DFT results

ZrAgGaAl in Pmmm
functional: r²SCAN
λ_dip (reflectance): 650 nm
reflectance at the dip: 46 %